Simulation summary

The Mn_N defect in NbN (niobium mononitride) in P6̄m2 was studied in r²SCAN, where its Bader charge on Mn equals -0.59 e, its Mn site moment, m(Mn) equals 0 μ_B, its relaxation volume equals 10.0 Å^3, its closest Mn-N contact equals 2.10 Å and its closest Mn-Nb contact equals 2.24 Å. Within r²SCAN, the Mn_Si defect in Mo₃Si (trimolybdenum silicide) in Pm3̄n is found to have a Bader charge on Mn of 0.19 e, a Mn site moment, m(Mn) of 3.28 μ_B, a relaxation volume of 2.3 Å^3 and a closest Mn-Mo contact of 2.75 Å. Within r²SCAN, the Mn_Au defect in AuAl₂ (purple gold) in Fm3̄m is found to have a Bader charge on Mn of -2.38 e, a Mn site moment, m(Mn) of 2.73 μ_B, a relaxation volume of -0.9 Å^3 and a closest Mn-Al contact of 2.55 Å.